- NH4CaBr3 (Pnma, #62): HSE calculated least direct gap 5.53 eV, calculated band gap with spin-orbit coupling 5.44 eV
- UTa2OS6Cl6 (P-1, #2): HSE calculated band gap 2.86 eV